{"formula": "Ba2LaTaO6", "sg": "R-3, no. 148", "case": "under 4 GPa", "xc": "DFT-PBE", "change in volume [%]": -3.048}
{"formula": "Sr2HfTiO6", "sg": "P4/mmm, no. 123", "case": "under 15 GPa", "xc": "DFT-PBE", "change in volume [%]": -7.492}
{"formula": "Th5Sb3", "sg": "P6_3/mcm, no. 193", "case": "under 2 GPa", "xc": "DFT-r2SCAN", "change in volume [%]": -2.452}
{"formula": "InGaAl4N6", "sg": "P3m1, no. 156", "case": "under 5 GPa", "xc": "DFT-PBEsol", "change in volume [%]": -2.534}